Sn2Si2SSe7 (space group P1) / r²SCAN / ΔE<sub>mix</sub> vs. C2 Sn<sub>4</sub>SSe<sub>7</sub> and C2 Si<sub>4</sub>SSe<sub>7</sub> -14.61 meV atom⁻¹